DFT results

* monoclinic KV4O10F(11-1) (No. 8): r²SCAN surface energy 0.27 J/m2
* triclinic (C2H6)(CH4)(HCl)2(PCl2F) (No. 1), (021) surface plane: r²SCAN+rVV10 surface energy 0.08 J/m2
* hexagonal BaAg4Zn(21-32) (No. 187): r²SCAN surface energy 0.75 J/m2
* monoclinic ordered Zr0.5Ti0.5O2(010) (No. 7): r²SCAN+rVV10 surface energy 1.51 J/m2